{"formula": "O vacancy at the 180° domain wall on (100) in polar orthorhombic (Pca2₁) Hf0.5Zr0.5O2", "case": "with the tetragonal pattern reversed and the polar layers in register, cations ordered in planes that alternate along c, charge +2, defect at (0.25, 0.25, 0.25) of the non-polar parent's cell, 4-fold O site, one defect per 51 Å² of wall", "xc": "r2SCAN on r2SCAN+rVV10 geometries", "remark": "not checked against measurements; uncorrected for its images' field, which can attract the wall", "magnitude of ΔE between the domains on either side of the wall [eV]": 0.062}